monoclinic HfO2 (P21/c), Sr on Hf's site next to a vacancy of O, charge +1, spin 1/2, on the O site with 3 Hf at a mean 2.08 Å, about C1 symmetry, nucleus: Hf with 7 O at 2.06 to 2.24 Å, 3.54 Å from the atom with the most spin
functional: r²SCAN on HSE06 geometries
remark: this charge is never the stable one
Voronoi spin population of the atom: -0.003 electrons